Calculated properties

LiMn3Fe2O8 (R3m)
functional: revTPSS
D(E) averaged from about 0.4 eV below to about 0.4 eV above E_F: 0.470 states/eV per atom
electron spin polarization in an energy window around E_F: -96.61 %
highest spin moment of any atom: 3.511 Bohr magnetons